Simulation summary

Formula	Case	Theory	Remark	Energy of the transition state relative to the neutral site alone and H2 in the gas [eV]	Energy of the final state relative to the neutral site alone and H2 in the gas [eV]
O vacancy in the vicinity of the a-InGaZnO4/a-SiO2 interface (model no. 2)	2.1 Å into the amorphous InGaZnO4 from interface 2, total charge 0, reaction: the O vacancy + H2 → 2 H on its cations	HSE06	one path at one site in one model; the H2 is bound to the site; not checked against measurements	1.31	0.06